First-principles data

At the DFT-r2SCAN level, monoclinic CFe2Si2Y2 [C2/m] (1.5 GPa) shows an a of 10.49 Å, a lattice parameter b of 3.902 Å, a c-axis length of 6.709 Å, a density ρ of 5.609 g/cm^3 and a ⟨dNN⟩ of 2.135 Å.

At the DFT-HSE06 level, tetragonal Hf2Pd [I4/mmm] shows a lowest zone-centre optic mode frequency (negative when imaginary) of 109.2 cm^-1.

According to DFT-r2SCAN, tetragonal Rh3TaTi2 [P4/mmm] has a ΔEf of -0.70 eV/atom.

As measured, Cu2Sb (P4/nmm) has a density of 8.339 g/cm³. At the DFT-PBEsol level, hexagonal Cu2Sb [P63/mmc] shows a density ρ of 8.445 g/cm^3, a ⟨dNN⟩ of 2.537 Å, an a of 3.977 Å, a c-axis length of 7.144 Å and a ⟨dNN⟩ (Cu site, 7-fold coordination) of 2.573 Å.

According to r²SCAN+rVV10, tetragonal AsNi5Te2 [I4/mmm] has an electronic density of states near the Fermi level (within about 0.2 eV) of 0.669 states/eV per atom.

At the DFT-PBEsol level, cubic Au2GaMn [Fm-3m] (with the lattice vectors of MnCu2Ga) shows an electronic density of states near the Fermi level (within about 0.2 eV) of 0.352 states/eV per atom, an avg. Fermi velocity vF of 7.711 10⁵ m/s, a spin polarisation of the electronic states near the Fermi level of -15.85 % and a largest local spin magnetic moment μ_spin of 3.201 μB.

At the PET-MAD-S 1.6 (machine-learned potential) level, BeHgGeTe4 [I-4] shows a lowest zone-centre optic mode frequency (negative when imaginary) of 44.57 cm^-1.

According to DFT (LDA), cubic GaMn2Ti [Fm-3m] has a total magnetic moment per atom of 0.71 μB/atom.

At the DFT-HSE06 level, cubic CoSiTa [F-43m] shows a volume per atom of 14.4 Å³/atom.

According to DFT-PBEsol, cubic PtScZn2 [Fm-3m] has a ΔEf of -0.69 eV/atom.

According to PBEsol+D3(BJ), RbZnInBr6 [P312] has a ΔEf of -1.29 eV/atom.

At the DFT-r2SCAN level, Sr2PbS4 [P21/m] shows a ⟨dNN⟩ (Pb site, 4-fold coordination) of 2.473 Å.